Calculated properties

Compound	Space group	Theory	Formation energy [eV/atom]
Rb2PbZnF6	Fm-3m	BLYP	-2.58